F8HfMn (space group P42/mmc) by DFT (r2SCAN) => mean voltage with Li down to 1.5 V 3.23 V, capacity for Li down to 1.5 V 278 mAh/g, change of volume with Li down to 1.5 V -10 %